{"compound": "amorphous InGaZnO4", "system": "O atom (bonded to 2 In and 1 Zn at 2.04 to 2.10 Å), defect-free, quenched sample 5", "method": "LAK on r²SCAN geometries", "remark": "such values missed their lab check; a learned potential made the glass", "C_Q (e²qQ/h) of ¹⁷O [MHz]": 3.53}